With r2SCAN+D3(BJ), we obtain for a Cl$_\text{Te}$ center in ordered GaTe$_{0.5}$Se$_{0.5}$ (P$\bar{6}$m2, #187) (1-in-8 replacement) a substitutional energy of 0.15 eV.
With GGA-PBEsol, we obtain for Lu substituting for V in B2 VRu (Pm-3m) (1 in 16) a substitutional energy of 0.09 eV.
Calculations on a Pb$_\text{Ag}$ center (next to 10 Ag and 2 Sn) in Ag$_{5}$Sn (R32, #155) (1-in-20 replacement) with HSE06 hybrid DFT yield a substitutional energy of 0.35 eV.
Calculations on a Si$_\text{As}$ center in BaPt$_{2}$As$_{2}$ (I4/mmm, #139) (1-in-10 replacement) with PET-MAD-S 1.6 (machine-learned potential) yield a substitutional energy of -0.02 eV.